DFT results

Compound; Space group; Case; expt.; Theory; Electron effective mass m* [m0]
zinc-blende GaP; F-43m; +1.6% biaxial strain in the (001) plane; unstrained GaP (F-43m): electron mass 0.35 m_e (298 K); DFT (PBEsol); 0.32